At the DFT-PBE level, a sheet of Hf3ZrSSe7 (Cm, No. 8) (1L) (remark: doubtful: it includes the strain energy of another functional's geometry) shows a formation energy of -1.42 eV atom⁻¹.
At the PBE+D3 level, BaPSe3 (P2_1/c, No. 14) (remark: doubtful: it includes the strain energy of another functional's geometry) shows a formation energy of -1.06 eV atom⁻¹.